Computed values

compound  system  method  remark  result
clean W(110) surface  reaction Mo(NtBu)2(NMe2)2 → Mo(NtBu)(NMe2)2* + NtBu* (Mo(NtBu)2(NMe2)2 = bis(tert-butylimido)bis(dimethylamido)molybdenum) at a full inhibitor layer of butanal (bound by butanal → C4H7O* + ½ H2; 4.0 per nm²), less one molecule per cell,, at a gas pressure of 10 Pa, in a 1.48 nm² simulation cell  transition-state theory on optB88-vdW//r2SCAN+rVV10  not checked against measurements; a product has no bond to the surface, and might desorb; an unconfirmed saddle; its electronic state is in doubt; the product can fall back, so it assumes a further step that takes 1 s; with estimated vibrations  log10(r_net / s⁻¹) per site at 150 °C, competing reactions neglected -20.4; log10(r_net / s⁻¹) per site at 250 °C, competing reactions neglected -19.4; log10(r_net / s⁻¹) per site at 350 °C, competing reactions neglected -19.4
amorphous SiO2 surface of 4.1 OH/nm² carrying the O-MoCl4* product of the MoCl5 step O-H* + MoCl5 → O-MoCl4* + HCl  reaction MoCl4* + H2 → MoHCl3* + HCl, at a gas pressure of 10 Pa, in a 1.45 nm² simulation cell  transition-state theory on HSE06-D3(BJ)//r2SCAN+rVV10  not checked against measurements; from a constrained structure, not a true saddle; one patch of a glass that a learned potential made; the precursor's own reaction is doubtful; the slab has a lower form; with estimated vibrations  log10(r_net / s⁻¹) per site at 150 °C, competing reactions neglected -4.7; log10(r_net / s⁻¹) per site at 250 °C, competing reactions neglected -3.1; log10(r_net / s⁻¹) per site at 350 °C, competing reactions neglected -1.9; log10(r_net / s⁻¹) per site at 450 °C, competing reactions neglected -1.1
amorphous Al2O3 film surface with an areal OH density of 7.2/nm²  reaction Ru(tmm)(CO)3 → Ru(tmm)(CO)2* + CO (Ru(tmm)(CO)3 = tricarbonyl(trimethylenemethane)ruthenium) at a full inhibitor layer of bis(dimethylamino)dimethylsilane (bound by SiMe2(NMe2)2 + H* → SiC4H12N* + C2H7N; 1.8 per nm²), at a gas pressure of 10 Pa, in a 1.11 nm² simulation cell  transition-state theory on rev-vdW-DF2//r2SCAN+rVV10  not checked against measurements; from a constrained structure, not a true saddle; one patch of a glass that a learned potential made; the slab has a lower form; with estimated vibrations  log10(r_net / s⁻¹) per site at 150 °C, competing reactions neglected -26.1; log10(r_net / s⁻¹) per site at 250 °C, competing reactions neglected -21.2; log10(r_net / s⁻¹) per site at 350 °C, competing reactions neglected -17.8
bare Ru(0001)  reaction Ru(chd)(CO)3 → Ru(chd)(CO)3* (between the inhibitors; Ru(chd)(CO)3 = tricarbonyl(1,3-cyclohexadiene)ruthenium) at a full inhibitor layer of butanal (bound by butanal → C4H7O* + ½ H2; 3.8 per nm²), less one molecule per cell,, 1.57 nm² cell, gas at 10 Pa  transition-state theory on optB88-vdW//r2SCAN+rVV10  not checked against measurements; from a constrained structure, not a true saddle; the inhibitors move aside, over an unknown barrier; the top may be a constrained point on the way into the layer; with estimated vibrations  log10(r_net / s⁻¹) per site at 150 °C, competing reactions neglected -2.7; log10(r_net / s⁻¹) per site at 250 °C, competing reactions neglected -2.9; log10(r_net / s⁻¹) per site at 350 °C, competing reactions neglected -3.0
amorphous Si3N4 with 4.3 NH2 and 4.3 NH per 100 Å² of surface  reaction Mo(CO)6 → MoC6O6(NH2)* (in which the surface's Si-N bond parts, with what it took from the surface in brackets) at a full inhibitor layer of benzenethiol (bound by PhSH + NH2* → C6H5S* + NH3; 3.4 per nm²), less one molecule per cell,, at a gas pressure of 10 Pa, in a 1.16 nm² simulation cell  transition-state theory on rev-vdW-DF2//r2SCAN+rVV10  not checked against measurements; its edge-sharing tetrahedra may be unusually reactive; one patch of a glass that a learned potential made; the product can fall back, so it assumes a further step that takes 1 s; the slab has a lower form; with estimated vibrations  log10(r_net / s⁻¹) per site at 150 °C, competing reactions neglected -15.2; log10(r_net / s⁻¹) per site at 250 °C, competing reactions neglected -12.5; log10(r_net / s⁻¹) per site at 350 °C, competing reactions neglected -12.2
amorphous HfO2 film surface with an areal OH density of 6.7/nm²  reaction O-[C5H13O2Si]* + Hf(NEtMe)4 → O-Hf(NEtMe)3* + [C5H13O2Si]NEtMe* (Hf(NEtMe)4 = tetrakis(ethylmethylamido)hafnium) at a full inhibitor layer of trimethoxy(propyl)silane (bound by Si(nPr)(OMe)3 + H* → SiC5H13O2* + CH4O; 2.5 per nm²), less one molecule per cell,, at a gas pressure of 10 Pa, in a 1.19 nm² simulation cell  transition-state theory on ωB97M-V//r2SCAN+rVV10  not checked against measurements; a by-product's leaving isn't counted; an unconfirmed saddle; crowded by its periodic images; one patch of a glass that a learned potential made; other bonds change too; the product can fall back, so it assumes a further step that takes 1 s; with estimated vibrations  log10(r_net / s⁻¹) per site at 150 °C, competing reactions neglected -15.7; log10(r_net / s⁻¹) per site at 250 °C, competing reactions neglected -16.6; log10(r_net / s⁻¹) per site at 350 °C, competing reactions neglected -17.2